[HSE06 hybrid DFT] MgCdPI (P3m1), (0001) biaxial strain ε∥ = -1%, ordered-cell indexing: calculated widest gap near the Fermi level = 1.126 eV, calculated gap between filled and empty levels = 1.126 eV
[DFT-LDA] Na2LiSn (P6_3/mmc), (10-10) surface, 4.3 Å thin film: work function = 2.4 eV
[MACE-MPA-0 (machine-learned potential)] Hf2Zr2CN3 (R3m): shear modulus (Hill average) = 153.7 GPa, Young's modulus (Hill average) = 386.1 GPa, elastic constant C11 = 465.2 GPa, elastic constant C12 = 160.0 GPa, elastic constant C13 = 172.8 GPa, elastic constant C33 = 435.5 GPa
[GGA-PBEsol] LaPtInSi2 (Pmm2), Ge substituting for Si (site 3 of 4), 25% Ge: density of states within about 0.4 eV of the Fermi level = 0.367 states/eV per atom
[r2SCAN+D4] Cu3Al (Pmmn): calculated band gap = 0.0 eV
[GGA-PBEsol] Ti2NCl (P-3m1), (10-10) surface, 7.9 Å thin film: mean distance to the nearest neighbour = 2.136 Å, distance between the film's outermost nuclei = 10.07 Å, shortest distance between two atoms = 2.019 Å
[DFT-LDA] ordered In0.4Ga0.4Al0.2As (Cm), (010) surface, 8.2 Å thin film: surface energy = 0.7 J/m2
[GGA-PBE] ordered In0.25Al0.75N (P3m1), (11-20) surface, 8.0 Å thin film: calculated smallest direct gap = 1.418 eV
[PBE+D3(BJ)] ordered Sn0.5Si0.5O2 (P2_1) (remark: doubtful): hole mass (harmonic mean over directions) = 4.499 m_e
[GGA-PBEsol] AlNbN2 (R-3m), (11-20) surface, 5.8 Å thin film: work function = 4.0 eV
[r2SCAN meta-GGA] ordered W0.5Mo0.5Al5 (P312), neutral V_Al center (site 5 of 5), 36 atoms per supercell, pure elements as reference: formation energy = 2.2 eV
[GGA-PBE] ordered SrHf0.5Ti0.5O3 (I4/m): formation energy = -3.3 eV/atom
[PBE+D4] copper(II) selenide (F-43m), (110) surface, 5.7 Å thin film: calculated band gap = 0.0 eV
[GGA-PBE] potassium tantalate (P4/mmm), neutral V_K center, (001)-oriented, in-plane biaxial strain of -1%, supercell size 30 atoms (remark: doubtful: the moment doesn't fit the electron count, so bands are partly filled on this k-mesh): net spin moment of the cell = 0.506 μB, largest spin moment on one atom = 0.043 μB
[revPBE+D3(BJ)] ceria (I4_1/amd), (100) surface, 4.2 Å thin film: electron affinity = 4.0 eV [lab value: CeO2 (Fm-3m): electron affinity 4 eV (from conduction band minimum versus vacuum)]
[PET-OMat-S (machine-learned potential)] ordered Cd0.5Zn0.5Se (P-4m2), neutral V_Cd center, 32 atoms per supercell, pure elements as reference: formation energy = 3.0 eV
[r2SCAN meta-GGA] ordered Ta0.5Nb0.5N (P-6m2), (11-20) surface, 5.8 Å thin film: density of states within about 0.2 eV of the Fermi level = 0.583 states/eV per atom
[PBE+U] Ca3MnO4 (C2/m), Sc_Ca center (site 1 of 2), 16.7% Sc doping, in-plane biaxial strain of +0.5%, (010) orientation (pseudocubic {110}) (remark: doubtful: the moment doesn't fit the electron count, so bands are partly filled on this k-mesh): net spin moment of the cell = 9.112 μB, largest spin moment on one atom = 4.493 μB
[GGA-PBEsol] SrAgCuSi (R3m), (11-20) surface, 8.4 Å thin film: work function = 3.2 eV
[GGA-PBEsol] Ti2PtNiGe2 (R3m): formation energy = -0.8 eV/atom
[MACE-MPA-0 (machine-learned potential)] ordered ScIn0.5Ga0.5Al2O6 (P1): shear modulus (Hill average) = 75.45 GPa, Young's modulus (Hill average) = 194.8 GPa, highest zone-centre vibration of the computed cell = 743.6 cm⁻¹, energy of mixing from ScGaAl2O6 and ScInAl2O6 in the Cm structure = 0.917 meV/atom, Poisson's ratio (Hill average) = 0.291, longitudinal speed of sound in a polycrystal = 7.830 km/s
[SevenNet-0 (machine-learned potential)] Hg4TiGeSe8 (C2): transverse speed of sound in a polycrystal = 1.200 km/s, elastic Debye temperature = 129.9 K
[GGA-PBE] Fe2CoNi (P4/mmm): density of states within about 0.2 eV of the Fermi level = 1.206 states/eV per atom, mean Fermi velocity = 2.321 10⁵ m/s, spin polarisation near the Fermi level = -74.35 %, largest spin moment on one atom = 2.771 μB
[PBE+D3(BJ)] ordered Hf0.5Zr0.5S2 (P2/m), neutral Zr_Hf center, 24 atoms per supercell: calculated widest gap near the Fermi level = 0.690 eV, calculated gap between filled and empty levels = 0.690 eV
[GGA-PBEsol] ordered In0.8Ga0.2As0.4Sb0.6 (R3m): calculated band gap = 0.0 eV
[r2SCAN meta-GGA] CoNi6 (C2/m), (100) surface, 5.0 Å thin film (remark: doubtful: it includes the strain energy of another functional's geometry): surface energy = 2.5 J/m2
[optB88-vdW] PdNiGe2 (Pmc2_1), (010) surface, 6.0 Å thin film (remark: doubtful): work function = 4.3 eV
[DFT-LDA] Ge2BiSb3Te8 (Pm), nanosheet, 1 ML (remark: doubtful): electron affinity = 4.8 eV
[rev-vdW-DF2] ScSbSe2Te (R3m) (remark: without LO-TO splitting): highest zone-center phonon = 247 cm-1
[GGA-PBEsol] PbCdSSe (R3m), neutral V_Pb center, 28 atoms per supercell (remark: doubtful): net spin moment of the cell = 0.359 μB, largest spin moment on one atom = 0.055 μB
[PBE0@PBE] ordered GaSe0.5S0.5 (Pmn2_1), (100) surface, 9.3 Å thin film: calculated band gap = 2.5 eV
[GGA-PBE] AuPdSn2, (11-20) slab, ~8 Å thick, outermost Sn replaced by Ag: mean distance to the nearest neighbour = 2.759 Å, height between the outermost atoms = 6.493 Å, distance from a replaced site to the nearest atom of the rest of the film = 2.804 Å